Computed values

DFT-r2SCAN predicts that La2NiRhSn4 [Amm2] has a Fermi-level density of states g(EF) in the presence of SOC of 0.46 per eV per atom. DFT-HSE06 gives Tl2BaTa2O7 [I4/mmm] a theoretical band-gap energy of 3.00 eV.